Simulation summary

| formula | space group | case | theory | remark | ¹⁹F principal hyperfine coupling constant (smallest in magnitude) [MHz] | ¹⁹F hyperfine A-tensor eigenvalue with the second-largest absolute value [MHz] | principal value of A(¹⁹F) with the largest magnitude [MHz] | core-polarization contribution to the isotropic ¹⁹F hyperfine constant [MHz] |
|---|---|---|---|---|---|---|---|---|
| alpha-quartz GeO2 | P3121 | F on O's site next to F on O's site, charge -1, spin 1/2, about C1 symmetry, nucleus: F with 1 Ge at 1.83 Å, part of the defect, 1.83 Å from the atom with the most spin | DFT-HSE06 | this charge is never the stable one; in a test radical the isotropic part was over 25% off the all-electron value | 0.58 | -63.3 | -80.4 | -7.21 |